N12 predicts that Cd2Hg2SSe2Te (space group #5) has a ΔEf of -0.31 eV atom⁻¹.
PET-MAD-S 1.6 (machine-learned potential) predicts that BaCaLi2Zn2 (space group #164) has a ΔEf of -0.12 eV atom⁻¹.
r2SCAN+D3(BJ)-ATM gives Rb2HgGeSe4 (space group #121) a ΔEf of -0.85 eV atom⁻¹.
GGA-PBEsol predicts that La2PdZnAs2O2 (space group #115) has a ΔEf of -1.88 eV atom⁻¹.